DFT results

r2SCAN+rVV10 predicts that the band of the C-N stretch of NH bonded to C and Hf (mixed with the bend of CH bonded to two C; one mode per cell) at the reacting site after the step OH* + aniline → NHPh* + H2O on hydroxylated monoclinic HfO2(-111) slab carrying 2.3 bridging and 2.3 terminal OH groups per square nanometer (computational cell 1.3 nm² in area) (remark: the product may have lower forms) has a mean length of the stretching bonds of 1.394 Å, a Cartesian force constant between the bond's two atoms (along the bond) of 25.1 eV/Å² and a share of the named motion in the band of 44 %.

r2SCAN+rVV10 predicts that the band of the Si-H stretch of SiH bonded to Cl and two O (one mode per cell) at the reacting site after the step O-SiHCl2* + H2O → O-SiHCl(OH)* + HCl (earlier: SiHCl3 binds at O-H and loses Cl as HCl) on a-SiO2 surface at a coverage of 4.1 OH/nm² (computational cell 1.5 nm² in area) (remark: one small patch, and a learned potential made the glass; the product may have lower forms) has a mean length of the stretching bonds of 1.463 Å and a Cartesian force constant between the bond's two atoms (along the bond) of 18.4 eV/Å².